Calculated properties

[r2SCAN] monoclinic Fr2Na3Br4Cl (C2/m): density ρ = 4.109 g/cm³, mean nearest-neighbour distance = 3.010 Å, a-axis lattice constant = 15.87 Å, unit-cell edge length b = 4.736 Å, c = 11.32 Å, conventional-cell β = 124.3 degrees
[r²SCAN+D3(BJ)] rhombohedral Bi3SbSe6 (R3m): density ρ = 7.120 g/cm³, mean nearest-neighbour distance = 2.876 Å, a-axis lattice constant = 4.111 Å, c = 58.43 Å, mean distance d_avg of the 6 nearest atoms from the Sb site = 2.906 Å
[r2SCAN] orthorhombic ZrV3C4 (Pmm2): density ρ = 4.882 g/cm³, mean nearest-neighbour distance = 1.965 Å, a-axis lattice constant = 3.283 Å, unit-cell edge length b = 6.618 Å, c = 4.572 Å, mean distance d_avg of the 4 nearest atoms from the Zr site = 2.191 Å
[r2SCAN] orthorhombic V5Pb (Cmmm): density ρ = 8.614 g/cm³, mean nearest-neighbour distance = 2.549 Å, a-axis lattice constant = 4.404 Å, unit-cell edge length b = 12.51 Å, c = 3.232 Å, mean distance d_avg of the 14 nearest atoms from the Pb site = 2.908 Å
[r2SCAN] tetragonal RbP3 (I4/mcm): density ρ = 2.176 g/cm³, mean nearest-neighbour distance = 2.373 Å, a-axis lattice constant = 7.847 Å, c = 8.845 Å, nearest-neighbor distance averaged over P atoms = 1.949 Å
[r²SCAN+rVV10] trigonal WVSe2Te2 (P3m1): density ρ = 7.749 g/cm³, mean nearest-neighbour distance = 2.581 Å, a-axis lattice constant = 3.443 Å, c = 13.52 Å, mean distance d_avg of the 6 nearest atoms from the W site = 2.633 Å
[PBEsol] PTeS (C2/m): density ρ = 4.498 g/cm³, mean nearest-neighbour distance = 2.303 Å, a-axis lattice constant = 13.98 Å, unit-cell edge length b = 3.668 Å, c = 6.055 Å, conventional-cell β = 115.0 degrees
[r2SCAN] orthorhombic SrCaSc2Sb2O2 (Pmm2): density ρ = 4.179 g/cm³, mean nearest-neighbour distance = 2.385 Å, a-axis lattice constant = 4.228 Å, unit-cell edge length b = 6.393 Å, c = 7.249 Å, mean distance d_avg of the 2 nearest atoms from the Sb site = 3.077 Å
[PBEsol] orthorhombic Ni4SiGe (Imma): density ρ = 8.024 g/cm³, mean nearest-neighbour distance = 2.264 Å, a-axis lattice constant = 4.854 Å, unit-cell edge length b = 4.861 Å, c = 11.77 Å, mean first-shell distance at the Ni site = 2.463 Å
[HSE06] monoclinic Mg2SnPbS2Se2 (Cm): density ρ = 5.367 g/cm³, mean nearest-neighbour distance = 2.675 Å, a-axis lattice constant = 13.86 Å, unit-cell edge length b = 3.962 Å, c = 6.781 Å, conventional-cell β = 97.54 degrees
[r2SCAN] orthorhombic NbVPd8 (Cmmm): density ρ = 11.04 g/cm³, mean nearest-neighbour distance = 2.732 Å, a-axis lattice constant = 3.899 Å, unit-cell edge length b = 19.77 Å, c = 3.883 Å, mean distance d_avg of the 12 nearest atoms from the Pd site = 2.776 Å
[PBEsol] Bi5SbAs3Se3 (Cm): density ρ = 8.522 g/cm³, mean nearest-neighbour distance = 2.926 Å, a-axis lattice constant = 7.213 Å, unit-cell edge length b = 11.94 Å, c = 7.682 Å, conventional-cell β = 106.3 degrees
[PBEsol] Ti (Im-3m): density ρ = 4.806 g/cm³, mean nearest-neighbour distance = 2.780 Å, a-axis lattice constant = 3.210 Å, mean distance d_avg of the 8 nearest atoms from the Ti site = 2.780 Å [experiment: density = 4.4 g/cm³ (β, bcc, high-temperature phase), a = 3.306 Å (β, bcc, high-temperature phase, above 880 °C)]
[r2SCAN] TaNbRu4Cu2 (I4/mmm): density ρ = 11.95 g/cm³, mean nearest-neighbour distance = 2.671 Å, a-axis lattice constant = 5.568 Å, c = 7.220 Å, mean distance d_avg of the 12 nearest atoms from the Cu site = 2.709 Å
[r2SCAN] orthorhombic CoPt2 (Immm): density ρ = 17.65 g/cm³, mean nearest-neighbour distance = 2.666 Å, a-axis lattice constant = 2.710 Å, unit-cell edge length b = 3.770 Å, c = 8.272 Å, mean distance d_avg of the 12 nearest atoms from the Co site = 2.703 Å
[PBEsol] AlScN2 (P-4m2): density ρ = 3.372 g/cm³, mean nearest-neighbour distance = 1.967 Å, a-axis lattice constant = 3.254 Å, c = 4.648 Å, mean distance d_avg of the 4 nearest atoms from the Sc site = 2.071 Å